Calculated properties

| formula | space group | system | theory | remark | result |
|---|---|---|---|---|---|
| MgO | Fm-3m, cubic | Na on the Mg site, lowest-energy configuration for each charge state | HSE06 hybrid DFT | the supercell may bias an open shell's anisotropy; not checked against measurements | formation energy relative to the unstrained crystal at -1.5% hydrostatic volume strain, defect charge 0 90 meV; formation energy relative to the unstrained crystal at +1.5% hydrostatic volume strain, defect charge 0 -91 meV; formation energy relative to the unstrained crystal at -2% biaxial strain in the (001) plane, most stable orientation, defect charge 0 172 meV; formation energy relative to the unstrained crystal at +2% biaxial strain in the (001) plane, most stable orientation, defect charge 0 -171 meV; formation enthalpy change of the defect in charge state 0 with uniaxial loading along [110] to -1% strain, preferred orientation 11 meV; formation enthalpy change of the defect in charge state 0 with uniaxial loading along [110] to +1% strain, preferred orientation -63 meV |
| Sn on In's site with added H near the interface of amorphous HfO2 on amorphous In2O3 | - | 0.3 Å into the amorphous In2O3 from interface 1 | HSE06 hybrid DFT | one site in one model; one charge is only metastable; its depth differs with its charge; this method missed its lab check | defect level (+2/+1) above EV of a-In2O3 3.77 eV |
| reaction TiF(OH)(g) + e⁻ → Ti(OH)⁻(g) + F(g) | - | - | ωB97M-V//ωB97X-D3(BJ) | not checked against measurements | thermodynamic energy threshold E_thr at 0 K 5.77 eV |
| the reaction Cu(hfac)2(g) + 4 [AlH(CH3)2]2(g) → CuAl2(s) + 2 Al(hfac)(CH3)2(g) + 4 Al(CH3)3(g) + 4 H2(g) | - | hfac: hexafluoroacetylacetonate | ωB97M-V with measured sublimation enthalpies and rev-vdW-DF2's formation energy of the solid | this method missed its lab check | enthalpy of reaction at 298 K -2.82 eV |
| SiCl4 on an amorphous SiO2 surface with an Si-CH3 density of 4.1 nm⁻² | - | coverage 0.69 per nm², reacted: split into SiCl3 (on O) and Cl (on Si), 1 Si-Cl bond opened | r2SCAN+rVV10 | not checked against measurements; one small patch, and a learned potential made the glass; other products may be lower | adsorption energy with surface reaction, referenced to the gas-phase molecule (exothermic negative) -1.76 eV |
| hafnon (HfSiO4) | - | pair made of the H interstitial and F on the O site, charge 0, C1 symmetry, local vibrational mode: the highest of 4, mainly a stretch of Si-H | r2SCAN meta-GGA | - | change in harmonic wavenumber upon deuteration at the defect's H site -662.1 cm-1; harmonic H/D frequency ratio with the defect's H replaced by D 1.391; ²⁸Si→³⁰Si isotope shift of the harmonic frequency for one Si atom 1.45 Å from the defect's H -2.4 cm-1 |
| rutile TiO2 with 2 Y_Ti and 1 V_O per 8-f.u. cell | - | most energetically favorable configuration examined, (110) film with -2% biaxial misfit strain, symmetry P1 | r2SCAN+rVV10 | not checked against measurements; for one orientation of the dopants | mean Ti–X distance (X = bonded atom) 1.887 Å; minimum Ti bond distance d_min 1.758 Å; effective coordination number (ECoN) of Ti 4.9; largest titanium shift from the ideal position 0.52 Å; mean Y–X distance (X = bonded atom) 2.219 Å; minimum Y bond distance d_min 2.148 Å |
| amorphous In-Ga oxide (In:Ga = 1:1) | - | O vacancy (charge +1; the missing O was bonded to 3 In; nearest metals In at 2.0 Å, In at 2.1 Å, In at 2.5 Å, Ga at 3.4 Å and In at 3.4 Å) | HSE06 on r2SCAN geometries | not checked against measurements; a learned potential made the glass; this form is never the stable one in HSE06 | standard deviation of the full EPR spectrum due to In, Ga and H hyperfine splittings 429.5 mT; standard deviation of the full EPR spectrum due to In, Ga and H hyperfine splittings excluding the largest-contributing nucleus 54.9 mT; spin participation number divided by the number of atoms in the cell (N ≈ 180) 0.032 |
| bare W(110) slab | - | C atom (in C4H9S; bonded to 3 H and C) of reacted BuSH (split into C4H9S (on W) and H (on W)), at a coverage of 0.88/nm² | r2SCAN on r2SCAN+rVV10 geometries | other products may be lower | Q_Bader of C (ground state) -0.03 e; final-state partial charge on C from Bader analysis, including the charge of the core hole -1.13 e; adsorbate Bader electron gain in the core-hole state (overstates charge transfer) 0.35 |
| Re substituting for Mo at the Σ5 (310)[001] symmetric tilt grain boundary in bcc Mo | - | one Re atom per 0.31 nm² of boundary, pulled along its normal at 0 K with the lateral lattice held, 52-site bicrystal 5.2 Å across at its narrowest with boundaries 13 Å apart, strain counted from the clean bicrystal's length | r2SCAN meta-GGA | - | distance between the Mo-Mo neighbours that the load stretches most (at the highest stress) 3.37 Å; radius of the largest void, to the nearest nucleus (at the highest stress) 2.4 Å; largest lateral slip between neighbouring atoms (at the highest stress) 0.4 Å |
| phosphosilicate glass with one P to eight Si (modelled as Si32P4O74) | - | reaction P=O + HF → P(F)-OH of one molecule with one P=O bond, at one 1.45 Å bond picked as typical, with the attacked P bonded to O at 1.45, O at 1.57, O at 1.57 and O at 1.58 Å, and the double bond's O to 1 P, at the transition state | r2SCAN+rVV10 | the glass is a bond-switching model | net atomic charge on the attacked P (Bader) 3.77 e; QTAIM charge of the double-bond oxygen atom -1.42 e; net Bader charge on the reacting molecule's F -0.78 e; q_Bader(transferred H) 0.68 e |
| c-In2O3 | - | Rh on the In site, site 8a, first coordination shell 6 × O, average site–O distance 2.18 Å | r2SCAN meta-GGA | - | dNN(Rh–O) at q = +3 1.97 Å; off-center distance of the Rh dopant, charge state +3 0.00 Å; dNN(Rh–O) at q = +2 1.99 Å; off-center distance of the Rh dopant, charge state +2 0.00 Å; dNN(Rh–O) at q = +1 2.00 Å; off-center distance of the Rh dopant, charge state +1 0.00 Å |
| amorphous indium-zinc oxide (1:1 In:Zn) | - | O atom (bonded to 2 In and 2 Zn; 2.91 Å from the defect) at an O vacancy (charge 0; the missing O was bonded to 2 In and 3 Zn; nearest metals Zn at 1.7 Å, In at 2.0 Å, Zn at 2.2 Å, Zn at 2.6 Å and In at 2.6 Å) | LAK on r2SCAN geometries | such values missed their lab check; a learned potential made the glass | electric quadrupole coupling constant C_Q of the O-17 nucleus -1.92 MHz |
| gaseous TeO(OH) | - | name: hydroxooxotellurium | ωB97M-V//ωB97X-D3(BJ) | not checked against measurements | vertical IP 8.90 eV; adiabatic ionization potential 8.78 eV; electron affinity at the fixed neutral geometry 1.42 eV; EA (adiabatic) 1.68 eV; anion vertical electron detachment energy (VEDE) 1.83 eV |
| atomic F adsorbed on Si0.5Ge0.5(100)-(2×1), with one H on each dimer atom | - | surface coverage 0.82 /nm² | RPBE-D3//r2SCAN+rVV10 | not checked against measurements; one random arrangement of the alloy; a bond of the surface opens | adsorption energy, negative when adsorption is favourable -3.82 eV; ΔE_ads relative to ½ F2(g) -2.84 eV |
| Cl substituting for Si at the coincidence interface of B20 CoSi(001) with N-terminated TiN(111) | - | areal solute density 1/1.15 nm⁻², commensurate 6:15 surface cells, θ = 0°, ε(TiN) = 1.5%, -2.4% | r2SCAN meta-GGA | not checked against measurements; an idealized interface, with no sites tried inside the TiN; the host has moments that may be an artifact; the interface was relaxed in a higher electronic state | E_seg,FS (substitutional site in bulk CoSi, solute on the CoSi fracture surface, negative if favourable) -5.32 eV |